DFT (r2SCAN) gives A15 V3Ga (Pm-3n) (-3% biaxial strain in the (001) plane) a volume of 13.1 Å³/atom.
PET-MAD-S 1.6 (machine-learned potential) gives AgIn$_5$Te$_8$ (P$\bar{4}$2m) a volume of 35.7 Å³/atom.
rVV10 predicts that SrZnAsI (R$\bar{3}$m) has a lowest optical phonon at the zone centre (negative if imaginary) of 21.51 cm⁻¹.
BEEF-vdW gives AuGeTe$_4$ (C2/m) (ε$_{biax}$ = +2.4% in the (010) plane) a density of states within about 0.2 eV of the Fermi level of 0.545 states/eV per atom and a mean in-plane stress, positive in tension of 0.830 GPa.
DFT (r2SCAN) predicts that InGa2BSb4 (Pm) (+3% biaxial strain in the (001) plane, other dimensions held) has a lowest optical phonon at the zone centre (negative if imaginary) of 41.77 cm⁻¹.
HSEsol gives Al$_5$Sb$_3$Se$_3$ (Pmm2) (keeping the Al$_5$As$_3$Se$_3$ lattice) a calculated band gap of 0.79 eV.
r2SCAN+D3(BJ) predicts that S1 Se1 Te2 Zr2 (P3m1) (+1.6% uniaxial strain along [11-20], other dimensions held) (remark: without LO-TO splitting) has a top optical phonon of 307 cm-1.
DFT (r2SCAN) gives FrK$_2$F$_3$ (P$\bar{3}$m1) (+2.4% strain along the [0001] axis, no transverse cell relaxation) a mean distance to the nearest neighbour of 2.782 Å, a shortest distance from F to its first shell of neighbours of 2.732 Å and a longest distance from F to its first shell of neighbours of 3.030 Å.
WC predicts that CaAl$_2$O$_4$ (P2$_1$/m) (+2.4% strain applied along the [100] axis) has a calculated band gap of 5.07 eV.
OFR2 gives Ge$_3$As$_4$ (Fd$\bar{3}$m) an energy of formation of 0.24 eV/atom.
DFT (r2SCAN) predicts that Mg$_5$TeSe$_4$ (Immm) has a static permittivity of 21.4.
DFT-PBEsol gives GaAl3N3P (Cm) (+3% biaxial strain in the (010) plane) a volume of 13.4 Å³/atom.
PET-OMat-S (machine-learned potential) gives Mg$_2$CdBN$_3$ (P6$_3$/mmc) (remark: without LO-TO splitting) a top optical phonon of 1777 cm-1.
hybrid DFT (HSE06) predicts that Ti$_2$NbAl$_5$ (Pmmm) (remark: doubtful: it includes the strain energy of another functional's geometry) has an energy of formation of -0.47 eV/atom.
DFT-PBEsol gives Zr2MoPd (Fm-3m) a calculated band gap of 0.00 eV.
MS-B86bl gives Hf$_2$Zr$_3$In (P4/mmm) an energy of formation of -0.12 eV/atom.